With EAM (force field), we obtain for β-NiAl (ε_[001] = -2.4%, uniaxial) a lowest zone-centre optic mode frequency (negative when imaginary) of 322.7 1/cm. With DFT-PBE, we obtain for orthorhombic CdZnPbO4 (space group Pmma) a lowest zone-centre optic mode frequency (negative when imaginary) of 47.90 1/cm. Calculations on Ga4Se3S (space group P3m1) (-2.4% biaxial strain in the (0001) plane) with PBE+D3(BJ) yield a lowest zone-centre optic mode frequency (negative when imaginary) of 20.21 1/cm. Calculations on WMoO4 (space group P-6m2) with PBE+D3(BJ) yield a lowest zone-centre optic mode frequency (negative when imaginary) of 26.66 1/cm. Calculations on orthorhombic Mg2Cd2SeTe3 (space group Fmm2) ((001) plane strained biaxially by +1.6%) with DFT-PBEsol yield a lowest zone-centre optic mode frequency (negative when imaginary) of 43.88 1/cm. With DFT-PBEsol, we obtain for a sheet of Sn2SSe a lowest zone-centre optic mode frequency (negative when imaginary) of 45.91 1/cm. Calculations on In3GaSe3S (space group P3m1) (+3% biaxial strain in the (0001) plane) with r2SCAN+rVV10 yield a lowest zone-centre optic mode frequency (negative when imaginary) of 20.63 1/cm. Calculations on hexagonal ZnLa2P2Te (space group P-6m2) ((0001) biaxial strain, ε_∥ = +1.5%, ε_⊥ = 0) with PET-MAD-S 1.6 (machine-learned potential) yield a lowest zone-centre optic mode frequency (negative when imaginary) of 30.70 1/cm. Calculations on hexagonal Lu2GaScSe6 (space group P-6m2) with MACE-MPA-0 (machine-learned potential) yield a lowest zone-centre optic mode frequency (negative when imaginary) of -57.74 1/cm. With DFT-PBE, we obtain for orthorhombic Sr2SnTiO6 (space group Pmm2) a lowest zone-centre optic mode frequency (negative when imaginary) of -156.6 1/cm. With DFT-r2SCAN, we obtain for cubic CrAl3 (space group Pm-3m) (at the lattice parameters of CrIr3) a lowest zone-centre optic mode frequency (negative when imaginary) of 264.4 1/cm. Calculations on orthorhombic PbSrHf2O6 (space group Pmm2) with DFT-PBE yield a lowest zone-centre optic mode frequency (negative when imaginary) of 40.99 1/cm. Calculations on rhombohedral In4GaSb2As3 (space group R3m) with PET-MAD-S 1.6 (machine-learned potential) yield a lowest zone-centre optic mode frequency (negative when imaginary) of 28.40 1/cm. Calculations on hexagonal CuInO2 (space group P63/mmc) (at the lattice parameters of CuGaO2) with DFT-PBEsol yield a lowest zone-centre optic mode frequency (negative when imaginary) of -44.40 1/cm, a ⟨ε_∞⟩ of 5.778 and a zero-frequency electronic refractive index (directional average) of 2.404. Calculations on monoclinic Pd4GeSi3 (space group P21) with PET-OMat-S (machine-learned potential) yield a lowest zone-centre optic mode frequency (negative when imaginary) of 70.47 1/cm. With PET-OMat-S (machine-learned potential), we obtain for MoSiC2 (space group P63mc) a lowest zone-centre optic mode frequency (negative when imaginary) of 71.84 1/cm. With DFT-r2SCAN, we obtain for LuSc4N5 (space group I4/m) a lowest zone-centre optic mode frequency (negative when imaginary) of 187.4 1/cm. Calculations on rhombohedral Cd5S4Te (space group R-3m) with PET-MAD-S 1.6 (machine-learned potential) yield a lowest zone-centre optic mode frequency (negative when imaginary) of 41.49 1/cm. Calculations on HgCdSe2 (space group P3m1) with DFT-PBEsol yield a lowest zone-centre optic mode frequency (negative when imaginary) of 24.74 1/cm. With PET-OMat-S (machine-learned potential), we obtain for PdNi3GeSi (space group Pmma) a lowest zone-centre optic mode frequency (negative when imaginary) of -50.72 1/cm. Calculations on cubic InTe (space group Fm-3m) ((001) plane strained biaxially by +1%) with SevenNet-0 (machine-learned potential) yield a lowest zone-centre optic mode frequency (negative when imaginary) of 37.16 1/cm. With DFT-PBE, we obtain for rhombohedral InGaMgO4 (space group R3m) a lowest zone-centre optic mode frequency (negative when imaginary) of 97.66 1/cm. Calculations on La2ScTaO7 (space group Cmmm) with SevenNet-0+D3(BJ) (machine-learned potential) yield a lowest zone-centre optic mode frequency (negative when imaginary) of -225.7 1/cm. With PET-OMAD-S (machine-learned potential), we obtain for 3R-CuRhO2 ((0001) biaxial strain, ε_∥ = +3.6%, ε_⊥ = 0) a lowest zone-centre optic mode frequency (negative when imaginary) of 124.6 1/cm. Calculations on GaInN2 (space group P3m1) with DFT-PBEsol yield a lowest zone-centre optic mode frequency (negative when imaginary) of 104.5 1/cm. With DFT-PBEsol, we obtain for SrCeAlO4 (space group I4mm) a lowest zone-centre optic mode frequency (negative when imaginary) of 114.3 1/cm. With PET-OMat-S (machine-learned potential), we obtain for L12 Pd3Fe a lowest zone-centre optic mode frequency (negative when imaginary) of 128.9 1/cm. Calculations on trigonal InGaSe2 (space group P-3m1) ((0001) plane strained biaxially by +1.2%) with PBE+D3(BJ) yield a lowest zone-centre optic mode frequency (negative when imaginary) of 19.32 1/cm. Calculations on monoclinic Ta4Co6AgCu (space group Cm) with PET-OMat-S (machine-learned potential) yield a lowest zone-centre optic mode frequency (negative when imaginary) of -66.86 1/cm. With PET-OMat-S (machine-learned potential), we obtain for orthorhombic RhNi5Cu2Al8 (space group Cmmm) a lowest zone-centre optic mode frequency (negative when imaginary) of 57.61 1/cm. Calculations on cubic perovskite BaTiO3 (uniaxial strain ∥ [110]: -2.4%, transverse dimensions constant) with DFT-PBE yield a lowest zone-centre optic mode frequency (negative when imaginary) of -235.9 1/cm. With PBE+D3(BJ), we obtain for orthorhombic SiSe2 (space group Ibam) ((100) biaxial strain, ε_∥ = +1.5%, ε_⊥ = 0) a lowest zone-centre optic mode frequency (negative when imaginary) of 53.54 1/cm, a ⟨ε_∞⟩ of 5.408 and a zero-frequency electronic refractive index (directional average) of 2.326.